DFT results

formula & symmetry & functional & average volume per atom [Å3/atom] \\
\hline
BaSrZnTeO$_{6}$ & F$\bar{4}$3m, No. 216 & PBEsol & 13 \\
MoRu$_{4}$Al$_{3}$ & P4/mmm, No. 123 & PBEsol & 14 \\